Calculated properties

With r2SCAN ΔSCF on r2SCAN+rVV10 geometries, we obtain for a surface O atom (bonded to 2 Hf, and to Al of the adsorbate; 0.7 Å below the adsorbate-free surface's top heavy atom) beside the adsorbed product of the step O-AlMe(OiPr)* + H2O → O-Al(OH)(OiPr)* + CH4 (earlier: AlMe2(OiPr) monomer binds at O-H and loses Me as CH4) on monoclinic HfO₂(1̄11) hydroxylated to 2.3 bridged and 2.3 terminal OH groups/nm² (coverage 0.76 per nm²) (remark: its lab check passed, but had no case like this; the product may have lower forms) a core-level O 1s binding energy (from the vacuum level of the adsorbate-free surface, calibrated to one measured line) of 535.26 eV, a core-level O 1s binding-energy shift (relative to the substrate's own line) of 0.06 eV, an initial-state part of the O 1s shift (relative to the substrate's own line) of -0.51 eV and a final-state (screening) part of the O 1s shift (relative to the substrate's own line) of 0.57 eV.
Calculations on gaseous GeMe2(CF3) (name: dimethyl(trifluoromethyl)germanium) with G0W0@ωB97X-D3(BJ)//ωB97X-D3(BJ) (remark: not checked against measurements) yield a binding energy of occupied level 13 (counted from the highest, with levels of like energy grouped) of 15.3 eV, a binding energy of occupied level 14 (counted from the highest, with levels of like energy grouped) of 15.3 eV, a binding energy of occupied level 15 (counted from the highest, with levels of like energy grouped) of 15.4 eV, a binding energy of occupied level 16 (counted from the highest, with levels of like energy grouped) of 15.8 eV, a binding energy of occupied level 17 (counted from the highest, with levels of like energy grouped) of 16.2 eV and a binding energy of occupied level 18 (counted from the highest, with levels of like energy grouped) of 16.3 eV.
With r2SCAN+rVV10, we obtain for the band of the Si-O stretch of OH bonded to Si (mixed with the motion of the slab's own bonds; 4 modes per cell) at the reacting site before the step O-H* + SiMe3(OMe) → O-SiMe2(OMe)* + CH4 on amorphous SiO2 with 4.1 OH per nm² (1.5 nm² cell) (remark: such values missed their lab check in r2SCAN+rVV10; one small patch, and a learned potential made the glass) a harmonic wavenumber of the band's lowest mode of 947 cm-1, a harmonic wavenumber of the band's highest mode of 987 cm-1, a harmonic wavenumber (as seen by a field normal to the surface) of 978 cm-1 and a harmonic wavenumber (as seen by a field parallel to the surface) of 969 cm-1.
With PBEsol on r2SCAN geometries, we obtain for solute Bi atoms in Ti₅Si₃ (P6₃/mcm, hexagonal) (rich limits set by the pure elements or spontaneous vacancies, ignoring other compounds) (remark: the same calculation in r2SCAN missed its lab check) an equilibrium activation energy of diffusion by Ti vacancies, from its most stable site (Ti-rich) of 8.30 eV and an equilibrium activation energy of diffusion by Ti vacancies, from its most stable site (Si-rich) of 3.73 eV.
Calculations on a Zn atom (bonded to 4 O; 2.54 Å from the defect) at interstitial H (charge -1; as a hydroxyl; nearest metals Ga at 2.4 Å, Ga at 2.5 Å, Zn at 2.5 Å, In at 2.7 Å and In at 2.7 Å) in amorphous In-Ga-Zn oxide (In:Ga:Zn = 3:2:1) with HSE06 on r2SCAN geometries (remark: such values missed their lab check; a learned potential made the glass; it may ionize in a larger cell; metals trap two of the electrons, and in HSE06 such forms are almost never as stable as charge +1) yield a quadrupole coupling C_Q of ⁶⁷Zn of 24.8 MHz.
Calculations on an O atom (neighbours Ga at 1.84 Å (which has 4 O), Ga at 1.84 Å (4 O), Zn at 2.06 Å (4 O); 2.35 Å from the defect) at an O vacancy (charge +2; the missing O was bonded to 3 Ga and 1 Zn; nearest metals Zn at 2.3 Å, Ga at 2.4 Å, Ga at 2.5 Å, Ga at 2.6 Å and Ga at 3.2 Å) in amorphous Ga-Zn oxide (Ga:Zn = 5:1) with DFT-r2SCAN (remark: such values missed their lab check; a learned potential made the glass; includes a lasting rearrangement of the glass) yield a quadrupole coupling C_Q of ¹⁷O of 5.32 MHz and a field-gradient asymmetry η of 0.21.
With r2SCAN+rVV10, we obtain for one Zn atom on free-standing monolayer 1T-PtS2 with one S vacancy in the upper face (where it lands from above) (remark: this method missed its lab check) a height above the sheet's mid-plane of 1.34 Å.
Calculations on the reaction Rh(MeCp)(chd)* → Rh(cyclo[C(CH2)CHCHCHCH])(chd)* + H* on Rh(100) (chd: 1,3-cyclohexadiene) with harmonic transition-state theory on rev-vdW-DF2 (remark: this method missed its lab check on barriers; an adsorbed state has a lower form, perhaps behind a barrier) yield a log10 of the forward rate constant in s⁻¹ (200 °C) of 10.1, a log10 of the forward rate constant in s⁻¹ (300 °C) of 10.6 and a log10 of the forward rate constant in s⁻¹ (400 °C) of 10.9.
Calculations on Se at the O position (SeO) in B4 ZnO (in its lowest form at each charge) with DD-r2SCAN (remark: not checked against measurements) yield a transition level above valence band (+2/+1) of 0.58 eV, a pressure coefficient of the transition level's height above the valence band (+2/+1) of -28 meV/GPa and a pressure coefficient of the transition level's depth below the conduction band (+2/+1) of 44 meV/GPa.
Calculations on the Ru/o-ZrO₂/Ru stack in short circuit ((111)-oriented Pca2_1 film, (0001)-oriented metal) (10 cation planes thick, hcp Ru strained to fit the film, abrupt single-domain model, polarization counted from cubic fluorite) with PBEsol on r2SCAN+rVV10 geometries (remark: the same calculation in HSE06 missed its lab check) yield an electron barrier (interface that the polarization points away from) of 1.38 eV, an electron barrier (interface that the polarization points toward) of 1.60 eV, a hole barrier (interface that the polarization points away from) of 2.44 eV and a hole barrier (interface that the polarization points toward) of 2.22 eV.
With DFT-r2SCAN, we obtain for the Mg–Ti complex (MgSi–TiSi) in 4H-SiC (P6₃mc, hexagonal) (on the quasi-cubic site of Si and the quasi-cubic site of Si, net spin 1 μB at charge -1 and 0 μB at charge -2) (remark: such values missed their lab check) an emission width at 0 K (electron capture at charge -1) of 0.39 eV and an emission width at 0 K (hole capture at charge -2) of 0.29 eV.
Calculations on an ordered monolayer of the phosphonic acid C10H6F17O3P (R-PO(OH)2 → RPO3H* + H*, R = 1H,1H,2H,2H-perfluorodecyl, H* on a surface anion) on bare α-Al2O3(1-102) (2.74 molecules per nm², 2 per cell) with rev-vdW-DF2 (remark: protons moved, so the layer isn't quite the equation's product) yield a number of gauche bonds in the tails of 0 per cell, a mean number of bonds to the surface of 2 per molecule and a mean bond length from the molecule's O to the surface's Al of 1.83 Å.
With PBE0-D3(BJ), we obtain for the gas-phase reaction MoCl5(AsH3) → MoCl5 + AsH3 (remark: this method missed its lab check) a reaction entropy at 298 K and 1 bar of 145 J/(mol K).
With r2SCAN+rVV10, we obtain for the etch reaction CuCl2(s) + 2 CH3SH(g) → Cu(SCH3)2(g) + 2 HCl(g) of bulk solid CuCl₂ (C2/m) an overall reaction energy per atom removed of 2.03 eV.
Calculations on F diffusion along the coincidence interface of Rh(111) with two sheets of graphene (matched at 13:16 surface cells, rotated by 13.9°, graphene strained by -1.6% and -1.6%) with r2SCAN+rVV10 (remark: the same calculation in r2SCAN missed its lab check; an idealized interface) yield an activation energy including any defect formation (along [-101]) of 0.42 eV, an activation energy including any defect formation (along [1-21]) of 0.42 eV, an activation energy in the easiest direction minus the bulk's of -2.08 eV and an activation energy in the easiest direction minus the bulk's, plus the segregation energy of -5.30 eV.
With ωB97M-V/SMD//B3LYP-D4 with 12 explicit outer waters and a learned potential's vibrations, we obtain for the aqueous conversion of [Fe(C2H3O2)3(H2O)3] (octahedral, sextet, ligand bound by 3 carboxyl O) to [Fe(C2H3O2)3(H2O)] (pentagonal bipyramidal, sextet, ligand bound by 6 carboxyl O) (balanced by liquid water; ligand, in any protonation state: acetate) (remark: not checked against measurements; unsure by about 10 kJ/mol) a standard Gibbs energy change at 25 °C of 17.0 kJ/mol.